Calculated properties

[hybrid DFT (HSE06)] Ag2LiSbSe4 (I-42m): formation energy = -0.43 eV per atom
[PET-OMAD-S (machine-learned potential)] Al-Y-Ag compound AlYAg2 (No. 225): longitudinal sound velocity vl (polycrystalline) = 3.884 km s⁻¹, speed of sound (shear waves, polycrystal) = 1.517 km s⁻¹, elastic-constant Debye temperature TD = 191.5 K
[WC] Mg-Au-Ga compound Mg2Au2Ga (No. 71), biaxially strained by +3% in the (010) plane: calculated energy gap = 0.00 eV
[PBEsol+DMFT] LiRuO3 (R3c): largest local d moment surviving at long times in the paramagnet = 0.801 Bohr magnetons, maximum equal-time d-shell moment = 1.857 Bohr magnetons, mass enhancement factor = 1.804
[TM] LuGaAl2O6 (lutetium gallium aluminum oxide) (No. 123): calculated energy gap = 0.00 eV
[LDA (VWN)] Au-Ag-Pd-In compound AuAgPd2In (No. 160): DOS near EF (about ±0.2 eV) = 0.435 states/eV per atom
[DFT (r2SCAN)] FeIn5 (I4/mcm): K0 = 50 GPa
[SevenNet-0 (machine-learned potential)] Ta-Ag compound Ta3Ag (No. 223): V/N = 18.3 Å³/atom